DFT results

With DFT-PBEsol, we obtain for the band of the symmetric C-H stretch of CH3 bonded to Si (3 modes per cell) at the reacting site after the step N-H* + SiMe3(NMe2) → N-SiMe3* + HNMe2 on (10-10) face of beta-Si3N4 carrying 4.5 NH2 sites and 4.5 NH sites per nm² (1.3 nm² cell) (remark: the product may have lower forms) a mean internuclear distance r of the bonds taking part in the stretch of 1.104 Å.

Calculations on a Bi_S center in CdI2-type HfS2 with r2SCAN+rVV10 with HSE06 band edges (remark: spin-orbit coupling matters here, and is left out; a charge may not be stable; this method missed its lab check) yield an ε(+4/+3) − E_v of 0.44 eV, an E_c − ε(+4/+3) of 1.41 eV, an ε(+1/0) − E_v of 1.25 eV, an E_c − ε(+1/0) of 0.60 eV, an ε(0/-1) − E_v of 1.33 eV and an E_c − ε(0/-1) of 0.52 eV.

With DFT-r2SCAN, we obtain for a Cl_P center in zinc-blende GaP (net spin 1 μB at charge +1 and 0 μB at charge 0) (remark: one charge is never the lowest (negative U); one vibration describes it poorly; from an extrapolated curve; such barriers missed their lab check, and real ones can be far lower) an E_b,p (classical, CC diagram, q = 0 before capture) of 0.01 eV.

With DD-r2SCAN, we obtain for the Zn_Ga–Fe_Ga complex in wurtzite GaN (space group P63mc) (net spin 4 μB at charge 0 and 5 μB at charge -1, in a metastable form at charge 0) a total mass-weighted distortion ΔQ (0/-1) of 1.19 amu^½ Å and a maximum displacement of any atom between the q = 0 and q = -1 geometries of 0.08 Å.

With r2SCAN with half a core hole, we obtain for an O atom (neighbours In at 2.09 Å (which has 4 O), In at 2.14 Å (5 O), In at 2.19 Å (5 O), In at 2.29 Å (6 O); 2.28 Å from the defect) at an O vacancy (charge +2; the missing O was bonded to 4 In; nearest metals In at 2.2 Å, In at 2.4 Å, In at 2.5 Å, In at 2.7 Å and In at 3.6 Å) in amorphous In-Ga-Zn oxide (In:Ga:Zn = 4:1:1) (1 eV broadening, energy scale calibrated to ZnO's measured peak) (remark: such values missed their lab check; a learned potential made the glass) an oxygen K-edge XAS onset (0.25 Mb cross-section threshold) of 531.66 eV, a center of gravity of the O K-edge absorption from 528 to 548 eV of 538.42 eV, an oxygen K-edge absorption peak energy (1st of 2 peaks) of 533.7 eV and an O K-edge XAS peak position (peak 2 of 2) of 539.7 eV.

Calculations on the band of the O-H stretch of hydrogen-bonded OH bonded to Si (the higher in wavenumber of 2 such; one mode per cell) at the reacting site after the step Hf-O-H* + InMe3 → Hf-O-InMe2* + CH4 (earlier: HfCl4 binds at O-H and loses Cl as HCl, then H2O replaces the grafted group's Cl with OH, releasing HCl (three times)) on α-cristobalite SiO2(101) surface with 4.9 single silanol groups per nm² (1.6 nm² cell) with r2SCAN+rVV10 (remark: such values missed their lab check in r2SCAN+rVV10; the product may have lower forms; rough for a hydrogen-bonded group) yield an anharmonic frequency (Morse estimate) of 3165 cm-1.

Calculations on tetragonal ruthenium oxide RuO2 (space group P42/mnm) (rutile-type structure, in tension along [110], other stresses relaxed) with DFT-r2SCAN (remark: run without spin, though a magnetic state lies lower at the highest stress) yield a relative change in volume ΔV/V_0 under 1% tensile strain of 0.7 % and a relative change in volume ΔV/V_0 under 2.5% tensile strain of 1.7 %.

Calculations on Mg_4 on 2D hexagonal BN (monolayer) (lowest form found, unreacted with the surface) with rev-vdW-DF2 (remark: the same calculation in r2SCAN+rVV10 missed its lab check; a larger cell may hold a lower, longer shape) yield a per-atom dissociation energy of the supported cluster into isolated adatoms of 0.22 eV, an adatom detachment energy (one atom, final state an isolated adatom) of 0.55 eV, an E_form per atom (vs. bulk metal) of 1.01 eV, an E_b/n relative to isolated gas-phase atoms (positive = bound) of 0.37 eV and a fragmentation energy, N → 2 + 2 atoms, both fragments adsorbed of 0.75 eV.

With r2SCAN ΔSCF on r2SCAN+rVV10 geometries, we obtain for a C atom (bonded to H, 2 C and Ir; one of 7 alike) of intact adsorbed (1,5-cyclooctadiene)(ethylcyclopentadienyl)iridium on Ir(111) slab with a p(2×2) array of O adatoms in threefold fcc positions (¼ monolayer) (coverage 0.98 per nm²) (remark: not checked against measurements; the hole is probably overscreened in this small cell; a charge-transfer final state, so the main line may lie higher) a core-level C 1s binding-energy shift (relative to C bonded to H, 2 C and Ir in gaseous Ir(EtCp)(cod), a mean over 7 such atoms, after adding the adsorbate-free surface's work function) of 0.69 eV and a final-state (screening) part of the C 1s shift (relative to C bonded to H, 2 C and Ir in gaseous Ir(EtCp)(cod), a mean over 7 such atoms, after adding the adsorbate-free surface's work function) of -1.28 eV.

With PBE0-D3(BJ)//ωB97X-D3(BJ), we obtain for the gas-phase reaction of Ir(CH2CHCH2)(CO)2 with SiH2Cl2 giving the oxidative-addition product Ir(CH2CHCH2)(SiH2Cl)Cl(CO)2 (remark: the same calculation in ωB97M-V missed its lab check on transition metals' reaction enthalpies; the path may end in a higher isomer of the product) a ΔH_rxn at 298 K of -38.7 kJ/mol.

With PBEsol on HSE06 geometries, we obtain for the Va_Al–S_N complex in 2H-AlN (charge -1, spin 1/2, about C1 symmetry, nucleus: Al with 3 N at 1.86 to 1.88 Å and 1 S at 2.23 Å, 5.16 Å from the atom with the most spin) a ²⁷Al C_Q of 7.70 MHz and an atomic spin population (Voronoi partitioning) of 0.011 electrons.

With r2SCAN+rVV10, we obtain for a slab model of the orthorhombic Pca21 Hf0.5Zr0.5O2 (001) surface (free-standing, 6 cation layers) (polar axis c, Hf and Zr in alternate planes, 1×2 cell, with 2 × (OH⁻ added on the positive face and H⁺ added on the negative face), doped with 1 N for O and 1 F for O per 53 Å² cell, dopants in the outermost cation layer at the polarization's negative face) (remark: not checked against measurements) a mean number of cations bound to F of 1, an average length of the bonds formed by fluorine of 2.070 Å, a mean F Bader charge of -0.79 e, a mean number of cations bound to NH2 of 2, a mean bond length of NH2 of 2.31 Å and a mean Bader charge of NH2 of -0.64 e.

Calculations on N_O near the SiO2/GaN heterointerface on the polar faces (0.7 Å into the amorphous SiO2 from interface 1, the Ga face, (0001), of GaN against SiO2, at a site bonded to 2 Ga + 1 Si) with DFT-HSE06 (remark: one site in one model; this method missed its lab check) yield a vertical transition level relative to the valence band maximum of GaN, q = 0 → -1 of 3.01 eV, a Franck-Condon shift in the final state of the 0 → -1 charge transition of 1.07 eV, a vertical transition level relative to the valence band maximum of GaN, q = -1 → 0 of 0.92 eV, a Franck-Condon shift in the final state of the -1 → 0 charge transition of 1.02 eV and a mass-weighted distortion ΔQ (0/-1) of 2.7 amu^½ Å.

Calculations on a surface Ti atom (bonded to 8 Si, and to Cl and W of the adsorbate; level with the adsorbate-free surface's top heavy atom; one of 2 alike) beside reacted WCl6 (split into Cl3W (on Si and Ti) and 3 × Cl (on Ti)) on clean C54 TiSi2(001) surface (coverage 0.64 per nm²) with r2SCAN+rVV10 (remark: the thin slab distorts; the surface is metastable, as it has a lower form; other products may be lower) yield a minimum bond distance r_min(Ti–Si) of 2.56 Å, a longest Ti–Si bond length of 2.90 Å, a distance from surface Ti to the bonded Cl atom of the adsorbate of 2.38 Å and a distance from surface Ti to the bonded W atom of the adsorbate of 2.96 Å.

With HISS, we obtain for O vacancy near the amorphous La2O3/amorphous SiO2 interface (4.6 Å into the amorphous SiO2 from interface 2, at a site bonded to 2 Si) (remark: one site in one model; the defect moves or rebonds away from this site; not converged with the cell's size; an unsure charge correction; the same calculation in HSE06 missed its lab check) a (+2/0) charge transition level above the a-La2O3 VBM of 4.12 eV.

Calculations on the reaction Al(CH3)3* → Al(CH3)2* + CH3* on Al/Sc-terminated Al3Sc(111) precovered with 2.5 (MeCp) per nm² (2.03 nm² cell) with RPBE//rev-vdW-DF2 (remark: the surface itself rearranges; the layer rearranges into a higher form than its reference, and a lower one may exist; may include a further rebuilding of the surface) yield an E_TS − E(separately adsorbed products) of 0.54 eV.